MS-PBEl run on intermetallic Mg2Y3Sc [P4/mmm] finished: density of states within about 0.2 eV of the Fermi level = 1.404 states/eV per atom
r2SCAN run on WRu3Si4 [R3], on the lattice of WRu3Ge4 finished: density of states within about 0.2 eV of the Fermi level = 0.605 states/eV per atom